Simulation summary

| Compound | Symmetry | Case | Functional | Result |
|---|---|---|---|---|
| Sr5MgS6 | C2/m | - | PBEsol | bulk elastic modulus 55 GPa |
| GaInSTe | P-3m1 | (0001) plane strained biaxially by -0.5% | PET-MAD-S 1.6+D3(BJ) (machine-learned potential) | frequency of the lowest Γ-point optical mode (negative values denote imaginary frequencies) 20.96 cm⁻¹ |